Computed values

Calculations on SrSnF6 in Fm-3m with DFT (r2SCAN) (remark: without LO-TO splitting) yield a maximum zone-center phonon frequency (no LO-TO splitting) of 615 cm^-1. Calculations on Sc2RhNi in P4/mmm (on the lattice of Sc2RhPd) with hybrid DFT (HSE06) (remark: without LO-TO splitting) yield a maximum zone-center phonon frequency (no LO-TO splitting) of 292 cm^-1.